- gaseous ScCl3(AsH3), name: (arsine)trichloroscandium: G0W0@ωB97X-D3(BJ)//ωB97X-D3(BJ) (remark: not checked against measurements) IE of occupied level 1, numbered from the top with degenerate levels merged 11.3 eV, IE of occupied level 2, numbered from the top with degenerate levels merged 11.8 eV, IE of occupied level 3, numbered from the top with degenerate levels merged 12.3 eV, IE of occupied level 4, numbered from the top with degenerate levels merged 12.4 eV, IE of occupied level 5, numbered from the top with degenerate levels merged 13.1 eV, IE of occupied level 6, numbered from the top with degenerate levels merged 14.9 eV
- amorphous InGaZnO4 of low density (5.24 g/cm³), Ga atom (bonded to 5 O; 3.85 Å from the defect) at an O vacancy with one H 2.6 Å away (charge -1; as H on metal; the missing O was bonded to 2 In and 2 Zn; the metals nearest to the vacant site are In at 1.6 Å, In at 2.0 Å, Zn at 2.2 Å, Zn at 2.3 Å and Ga at 3.4 Å): LAK on r²SCAN geometries (remark: such values missed their lab check; a learned potential made the glass; metals trap two of the electrons, and in HSE06 such forms are almost never as stable as charge +1) ⁷¹Ga quadrupole coupling constant (C_Q) -16.9 MHz
- a single Ag adatom at a B step (with a triangular microfacet) of Pd(111): DFT-PBEsol (remark: the program warned about an electronic state) total-energy difference, adatom at the base of the step minus adatom on the terrace -0.602 eV
- tetragonal (P42/nmc) Hf0.5Zr0.5O2 co-doped with 6.25 at.% Ba and 12.5 at.% Nb (cation basis), fully relaxed Hf13Zr13Nb4Ba2O64 supercell, one special quasi-random structure: r²SCAN+rVV10 (remark: the tetragonal cell is distorted, and is tetragonal only on average) mean net Bader charge of Nb 2.85 e, mean net Bader charge of Hf 2.73 e, mean net Bader charge of Zr 2.69 e, mean net Bader charge of Ba 1.56 e, mean net Bader charge of O -1.33 e
- organosilicate glass (SiCOH) with 25% of its bridges as Si-CH2-Si (Si32C16O48H32 model), one HF molecule, at one cell's bottleneck, in a ring of 11 Si, 5 C and 6 O atoms, centred 1.52 Å from the nearest atom of the undisturbed glass, closest contact F to H 2.17 Å, at the transition state: r²SCAN+rVV10 (remark: the glass is a bond-switching model) q_Bader(molecule) -0.02 e, molecular bond length 0.938 Å, largest shift in position of a host atom 1.22 Å, ΔE_strain of the amorphous host 0.19 eV
- (111)-oriented copper with 9.1 × 10¹⁴ chlorine atoms/cm² added to its bare surface, recoil ejection of Cu from the surface, Cu launched straight out along the surface normal, E_recoil = 7.485 eV, 9×Cu-Cu + 3×Cu-Cl bonds, 1.60 Å under the highest atom, A = 0.66 nm², T = 0 K, one run: r²SCAN molecular dynamics perpendicular kinetic energy E⊥ of Cu at 10.59 fs 7.21 eV, perpendicular kinetic energy E⊥ of Cu at 22.43 fs 6.28 eV, perpendicular kinetic energy E⊥ of Cu at 35.12 fs 5.71 eV, perpendicular kinetic energy E⊥ of Cu at 45.98 fs 5.53 eV, perpendicular kinetic energy E⊥ of Cu at 59.4 fs 4.99 eV, perpendicular kinetic energy E⊥ of Cu at 71.32 fs 4.25 eV
- hydroxylated anatase TiO2(001), with 4.7 terminal OH per nm², reaction O-H* + O-Ti(OMe)3* → (O)2Ti(OMe)2* + MeOH (later ligand exchange; following O-H* + Ti(OMe)4 → O-Ti(OMe)3* + MeOH; the grafted Ti is bonded to one O and one OH of the surface), 1.28 nm² cell: RPBE//r²SCAN+rVV10 (remark: not checked against measurements; may be largely strain) surface reaction energy excluding product desorption 0.97 eV
- B at the Σ19 symmetric tilt GB with boundary plane (116) and tilt axis [1-10] in bcc W, at interstitial sites, 1.62 atoms nm⁻² of solute: DFT (r2SCAN) d_min(B-W) 2.29 Å, Bader-analysis charge state of the boron solute (negative = electrons gained) -1.15 e, grain boundary expansion relative to the clean boundary, measured along the boundary normal 0.03 Å
- interface between bcc V(110) and hcp Ru(0001), from bottom to top, strain no more than 2.5%, close-packed rows aligned: PBEsol + Landauer transport (remark: the same calculation in r2SCAN missed its lab check; an idealized interface; its magnetic state is unsure) RA of the spin-up channel alone 1.12 fΩ m², spin-down RA product 1.12 fΩ m²
- amorphous 5:1:6 indium-gallium-zinc oxide, Zn atom (bonded to 4 O; to 5 O without the defect; 3.76 Å from the defect) at an O vacancy holding one H (charge -1; as H on metal; the missing O was bonded to 4 Zn; nearest metals Zn at 1.8 Å, Zn at 1.9 Å, Zn at 2.1 Å, Zn at 2.1 Å and Ga at 3.5 Å): HSE06 on r²SCAN geometries (remark: such values missed their lab check; a learned potential made the glass; it may ionize in a larger cell; metals trap two of the electrons, and in HSE06 such forms are almost never as stable as charge +1) ⁶⁷Zn quadrupolar coupling constant C_Q -18.9 MHz
- reaction PtCl2(CO)2* → PtCl2(CO)* + CO* on Si-terminated PtSi(011) (axes b < a < c) precovered with 2.5 H per nm², A = 1.58 nm²: rev-vdW-DF2 (remark: this method missed its lab check on clean surfaces' barriers; a lower path, on which other bonds change too, may exist; the clean surface's value is doubtful) ETS(covered) − ETS(clean), both relative to the gas phase 0.09 eV
- ZrSiO4 (space group I41/amd), La on Zr's site next to P on Si's site, in its lowest form at each charge: hybrid DFT (HSE06) (remark: not checked against measurements) lowest principal elastic dipole moment at charge 0 (positive sign: defect expands the lattice) 18.6 eV, intermediate principal elastic dipole component, charge 0 (sign convention: positive = expansive) 22.6 eV, largest principal value of the elastic dipole tensor in charge state 0 (positive for lattice expansion) 23.1 eV
- reaction MoO2(acac)2* → MoO(acac)2* + O* on Mo(321), acac: acetylacetonate: harmonic transition-state theory on r²SCAN+rVV10//rev-vdW-DF2 (remark: the same calculation in rev-vdW-DF2 missed its lab check on barriers; the barrier may be far too high, as the path may not begin at the reactant's lowest pose) log10 k_fwd (s⁻¹) at 200 °C 5.4, log10 k_fwd (s⁻¹) at 300 °C 6.9, log10 k_fwd (s⁻¹) at 400 °C 7.9, log10 of the backward rate constant in site⁻¹ s⁻¹ at 300 °C and unit coverages -6.5
- gaseous Ru(vtms)(CO)4⁻, doublet, anion of: tetracarbonyl(vinyltrimethylsilane)ruthenium: ωB97X-D3(BJ) zero-point energy EZP 5.106 eV
- argutite (GeO2), nearest-neighbor As(Ge)–H(i) pair, charge 0, C1 symmetry, atom: the defect's H, with 1 O as neighbours: DFT (r2SCAN) H···A distance (A = nearest acceptor faced by O–H, here O) 1.91 Å, donor–acceptor distance d(O···O) for the closest acceptor faced by O–H 2.87 Å, ∠O–H···O (nearest acceptor faced by O–H) 166 °
- SiO2/Si(001), Si atom (bonded to 3 Si at 2.33 to 2.38 Å and 1 Al at 2.41 Å; bonded to the added Al; 1.9 Å into the Si from the interface) at a Si dangling bond (backed by three Si, a model of the Pb1 centre) with Al in place of the Si (charge 0; 0.8 Å into the Si from the interface) in a stack: hybrid DFT (HSE06) (remark: one small model of the interface) Si IAO charge (ground state) -0.17 e
- SiH3CH3 on nickel-terminated δ-Ni2Si(100) (axes b < a < c) with a pre-existing chlorine coverage of 5.7 atoms per nm², A = 1.05 nm²: RPBE//rev-vdW-DF2 (remark: the same calculation in rev-vdW-DF2 missed its lab check on clean surfaces; it may split as it lands) change in E_ads with respect to the pristine surface (positive = less strongly bound) 0.52 eV
- amorphous In-Ga mixed oxide with a molar In-to-Ga ratio of 1:2, O atom (bonded to 2 In and 1 Ga at 1.81 to 2.22 Å), sample 6, generated by quenching, no defect introduced: DFT (r2SCAN) (remark: such values missed their lab check; a learned potential made the glass) C_Q(¹⁷O) 5.56 MHz, ηQ 0.21
- subsurface interstitial F under the Si/Ti-terminated Ti5Si3(0001) surface, 2.1 F atoms/nm², most stable site 2.15 to 4.3 Å deep: rev-vdW-DF2 (remark: this method missed its lab check on pure metals; reference state: not fully relaxed) energy relative to the F adatom 1.18 eV
- bare Ta(110) surface, surface Ta atom (bonded to 10 Ta, and to Ga of the adsorbate; level with the adsorbate-free surface's top heavy atom; one of 3 alike) beside the adsorbed product of the step GaMe3 → GaMe2* + Me*, surface concentration Γ = 0.81 nm⁻²: PBEsol ΔSCF on r²SCAN+rVV10 geometries (remark: its lab check passed, but had no case like this; the product may have lower forms) binding energy of the Ta 4f7/2 photoemission line (zero at the Fermi level, calibrated using one measured line) 21.95 eV, Ta 4f7/2 CLS relative to the substrate component 0.38 eV
- Hf (space group No. 194), point defect F(i), lowest-energy site, F coordinated by 6 Hf: DFT (r2SCAN) shortest F-Hf interatomic distance 2.33 Å, distance from F to the nearest ideal Hf lattice site 2.23 Å
- amorphous 3:1:1 indium-gallium-zinc oxide, In atom (bonded to 5 O; 2.58 Å from the defect) at an O vacancy holding one H (charge -1; as H on metal; the missing O was bonded to 3 In and 1 Ga; nearest metals Ga at 1.6 Å, In at 1.8 Å, In at 2.3 Å, In at 2.7 Å and In at 3.4 Å): LAK on r²SCAN geometries (remark: such values missed their lab check, which had only other elements; a learned potential made the glass; metals trap two of the electrons, and in HSE06 such forms are almost never as stable as charge +1) indium-115 quadrupolar coupling C_Q -107 MHz
- hexagonal La2O3, clean (0001) surface, ordered monolayer of the amine C4H11N (R-NH2 → RNH2*, R = butyl), 3.74 × 10¹⁴ molecules/cm², 2 per cell: rev-vdW-DF2 (remark: not checked against measurements) per-molecule reaction energy ΔEr (from the uncoated surface and gaseous reactant, ΔEr < 0 favorable) -0.98 eV, area-normalised energy of reaction between the uncoated substrate and the vapour (negative when exothermic) -3.7 eV/nm²
- SiH3SiH2SiH2 adsorbate on the Ni/Si-terminated NiSi(111) surface carrying 1.9 C2H5C5H4 per nm², A = 1.54 nm²: rev-vdW-DF2 (remark: this method missed its lab check on clean surfaces) E_f (vs. SiH4(g), H2(g)) -1.06 eV
- α-cristobalite SiO2 (101) with silanol number αOH = 4.9 nm⁻² (single silanols), C atom (in C9H22O4V; bonded to H, O and 2 C; one of 3 alike) of the adsorbed product of the step O-H* + VO(OiPr)3 → O-V(OH)(OiPr)3*, surface concentration Γ = 0.61 nm⁻²: HSE06 ΔSCF on r²SCAN+rVV10 geometries (remark: not checked against measurements; the product may have lower forms) core-level C 1s binding-energy shift (relative to C bonded to H, O and 2 C in gaseous VO(OiPr)3) 0.04 eV
- decomposition of chemisorbed or physisorbed Hf(NH3)I2 to surface-bound Hf(NH3)I and I on Hf/N-terminated HfN(100): r²SCAN+rVV10//rev-vdW-DF2 (remark: the same calculation in rev-vdW-DF2 missed its lab check) forward activation barrier from the adsorbed reactant 0.42 eV
- TaF5/TaSi2(10-12) (Si termination, CH3 precoverage 6.5 nm⁻²), A = 1.53 nm²: r²SCAN+rVV10//rev-vdW-DF2 (remark: the same calculation in rev-vdW-DF2 missed its lab check on clean surfaces; the surface itself rearranges; it binds differently on the clean surface) change in E_ads with respect to the pristine surface (positive = less strongly bound) 0.26 eV
- monoclinic ZrO2 (space group P21/c), C on O's site next to Hf on Zr's site, charge +3, spin 1/2, on the O site with 3 Zr at a mean 2.09 Å, about C1 symmetry, nucleus: Zr with 7 O at 2.09 to 2.23 Å, 2.92 Å from the atom with the most spin: hybrid DFT (HSE06) ⁹¹Zr quadrupole coupling constant CQ 26.6 MHz, quadrupolar asymmetry parameter ηQ 0.58, Voronoi spin population of the atom 0.009 electrons, l = 0 projected spin population in the atom's PAW sphere 0.002 electrons, local p-channel spin population (PAW-sphere projection) 0.001 electrons, d-projected spin magnetization within the atom's PAW sphere 0.006 electrons
- Zr2Al2O7 (amorphous), reaction Zr-O + H2 → Zr-H + H-O of one molecule with one Zr-O bond, lowest value found among bonds of this type: r²SCAN on r²SCAN+rVV10 geometries (remark: the same calculation in r2SCAN+rVV10 missed its lab check on reaction energies; a learned potential made the glass; the search is unsure in glasses with a metal; the attacked bond doesn't fully break) ΔE_rxn (vs. free molecule + empty glass, negative = favourable) 0.66 eV
- Si4O5N2 (amorphous), reaction Si-O + HBr → Si-Br + H-O of one molecule with one Si-O bond, single reaction site chosen for low ETS and low E_product, 1.64 Å bond, first shell of attacked Si: 3 O and 1 N, of leaving O: 2 Si, θ(Si–O–Si) = 94°: r²SCAN on r²SCAN+rVV10 geometries (remark: the same calculation in r2SCAN+rVV10 missed its lab check on reaction energies; a learned potential made the glass) ΔE_rxn (vs. free molecule + empty glass, negative = favourable) -0.10 eV
- B2H6 adsorbed on fluorinated bixbyite Y2O3(111), with 3.1 bridging F per nm², coverage 0.52 per nm², intact: r²SCAN+rVV10 (remark: not checked against measurements; at best metastable, as a reacted form is lower in r2SCAN+rVV10) energy of adsorption, negative when adsorption is favorable -0.52 eV
- a-Ga2O3, Ga atom (bonded to 4 O; to 5 O without the defect; 2.38 Å from the defect) at an O vacancy (charge +2; the missing O was bonded to 3 Ga; nearest metals Ga at 1.9 Å, Ga at 2.1 Å, Ga at 2.4 Å, Ga at 3.5 Å and Ga at 3.5 Å): DFT (r2SCAN) (remark: such values missed their lab check; a learned potential made the glass) ⁷¹Ga quadrupole coupling constant (C_Q) 34.1 MHz, ηQ 0.11